Simulation summary

[RPBE+D4] Al1 As1 (F-43m), at the lattice parameters of AlP: static dielectric constant = 10.2; vs measured: unstrained Al1 As1 (zincblende, F-43m): static permittivity = 10.06
[DFT-PBEsol] tetragonal CsAuCl3 perovskite (I4/mmm), +1.6% [001] uniaxial strain (remark: doubtful): static dielectric constant = 18.1
[DFT-PBE] Cu1 La1 O1 Se1 (P4/nmm), (001) in-plane biaxial strain of +1%: static dielectric constant = 24.7
[DFT-PBE] N8 Si1 Zr5 (F-43m) (remark: doubtful): static dielectric constant = 266.9
[DFT-r2SCAN] Li1 O3 Sb1 (R-3): static dielectric constant = 10.1
[DFT-PBE] C2 Si1 Ti1 (P3m1), -2% [0001] uniaxial strain: static dielectric constant = 19.3
[DFT-PBEsol] 4H-SiC: static dielectric constant = 10.5; vs measured: static permittivity = 10.2 (4H)
[DFT-PBE] fluorite CeO2: static dielectric constant = 31.4; vs measured: static permittivity = 26 (bulk)
[DFT (LDA)] rock-salt AgCl (Fm-3m), -1% biaxial strain in the (001) plane: static dielectric constant = 11.4; vs measured: unstrained AgCl (Fm-3m): static permittivity = 11.2 (298 K, at 1 MHz)
[DFT-PBE] 2H-AlP: static dielectric constant = 10.5; vs measured: AlP (zincblende, F-43m): static permittivity = 9.8
[DFT-PBE] Ga3 In1 N4 (Pm), -2% [010] uniaxial strain (remark: doubtful): static dielectric constant = 12.8
[DFT-PBEsol] O5 Ta2 (Cmmm): static dielectric constant = 112.7; vs measured: O5 Ta2 (amorphous): static permittivity = 25